Task: estimate the PBEsol result for the band of the antisymmetric Si-O stretch of O bonded to two Si (one mode per cell) at the reacting site after the step O-H* + SiMe3(NMe2) → O-SiMe3* + HNMe2 on 4H-SiC(0001) slab with one OH adsorbed on every first-layer Si atom (cell covering 1.0 square nanometres) (remark: not checked against measurements; an idealized termination; the product may have lower forms; rough, from few k-points).
Answer: infrared intensity (per cell, summed over both in-plane directions) 13 km/mol

Q: What does r2SCAN ΔSCF on HSE06 geometries give for an O atom (bonded to 1 Si at 1.66 Å, 1 Ga at 1.89 Å and 1 Zn at 1.99 Å; bonded to the added Si; 4.6 Å into the amorphous InGaZnO4 from the interface) at Si on Ga's site with added H (charge +2; 2.6 Å into the amorphous InGaZnO4 from the interface) in a stack of HfO₂ on InGaZnO₄ (both amorphous) (remark: atoms' shifts narrowly missed their lab check; one small model of the interface; includes a wider rearrangement of the stack)?
A: The core-level O 1s binding-energy shift (relative to the same atom without the defect) is 1.80 eV.